First-principles data

SnFeCu2Se4 (I-42m); r2SCAN; net magnetization 0.00 μB per atom